LDA on r2SCAN+rVV10 geometries run on freestanding (110)-oriented cubic Fm-3m ZrO₂ thin film with a thickness of 5 cation layers, clean surface, symmetry-constrained (remark: not checked against measurements) finished: bulk energy difference ΔE, parent phase minus monoclinic (P21/c) phase = 94.9 meV per cation